Calculated properties

Crystal & Space group & Method & Result \\
\hline
cubic Ir1 La1 Rh1 Y1 & F-43m, cubic & r²SCAN & shortest La–Rh bond length 3.03 angstrom; shortest Y–Ir bond length 3.03 angstrom; shortest Y–Rh bond length 3.03 angstrom \\
monoclinic Cu2 Ir1 Ni1 & C2/m, monoclinic & r²SCAN & ε′(633 nm) -11; imaginary part of the dielectric function at 633 nm 23 \\